Computed values

Ba<sub>2</sub>AuSn<sub>16</sub> (Fd-3m) / r2SCAN meta-GGA / ΔH<sub>f</sub> -0.21 eV per atom
CsHf<sub>2</sub>Zr<sub>4</sub>Si<sub>3</sub>Te<sub>6</sub> (C2/m) / r2SCAN meta-GGA / ΔH<sub>f</sub> -1.00 eV per atom